Computed values

PbLaY3Ge3O13 [P63] was studied in r²SCAN, where its modulus of elasticity in shear equals 43 GPa and its E equals 116 GPa.
Within r²SCAN, Mg2AgB3 (magnesium silver boride) [R-3m, No. 166] is found to have a modulus of elasticity in shear of 82 GPa and an E of 200 GPa.
Within r²SCAN, SrBi4Si3O13 [P6_3, No. 173] is found to have a modulus of elasticity in shear of 48 GPa and an E of 120 GPa.
Within r²SCAN+rVV10, In6Ga4Te25 (indium gallium telluride) [I-4, No. 82] is found to have a modulus of elasticity in shear of 18 GPa and an E of 43 GPa.
TiW4 [R-3m] was studied in r²SCAN, where its modulus of elasticity in shear equals 113 GPa and its E equals 299 GPa.
Zr5MoN (zirconium molybdenum nitride) [Fd-3m, No. 227] was studied in GGA-PBEsol, where its modulus of elasticity in shear equals 51 GPa and its E equals 136 GPa.
Within r²SCAN+rVV10, Na3SbSeS3 [R3c, No. 161] is found to have a modulus of elasticity in shear of 13 GPa and an E of 33 GPa.
Within r²SCAN, BeZn2SiAsPSe2 [Pmm2, No. 25] is found to have a modulus of elasticity in shear of 46 GPa and an E of 116 GPa.
Within r²SCAN, TaC [P63/mmc] is found to have a modulus of elasticity in shear of 217 GPa and an E of 534 GPa. When TaC (B1, Fm-3m) is measured, the shear modulus is 220 GPa (300 K). When TaC (Fm-3m) is measured, the Young's modulus is 560 GPa.
Cs4FeSbO6 [Amm2] was studied in r²SCAN+U, where its modulus of elasticity in shear equals 19 GPa and its E equals 51 GPa.
Within r²SCAN, MgGeTeO6 [P42nm] is found to have a modulus of elasticity in shear of 118 GPa and an E of 296 GPa.
Within r²SCAN+rVV10, Pb3Sn [P63/m] is found to have a modulus of elasticity in shear of 9 GPa and an E of 26 GPa.